Simulation summary

## monoclinic Al2Ga2In2PN5 (#5)
DFT-r2SCAN results
mean separation ⟨d⟩ between nitrogen and its 4 closest neighbors: 2.031 Å
mean separation ⟨d⟩ between phosphorus and its 4 closest neighbors: 2.320 Å

## monoclinic Ga3SiCPN2 (#6)
DFT-r2SCAN results
mean separation ⟨d⟩ between nitrogen and its 4 closest neighbors: 1.966 Å
mean separation ⟨d⟩ between phosphorus and its 4 closest neighbors: 2.229 Å

## monoclinic Ga4InN4Sb (#8)
DFT-r2SCAN results
mean separation ⟨d⟩ between nitrogen and its 4 closest neighbors: 2.052 Å

## monoclinic Ga5N2As2Sb (#8)
DFT-r2SCAN results
mean separation ⟨d⟩ between nitrogen and its 4 closest neighbors: 2.078 Å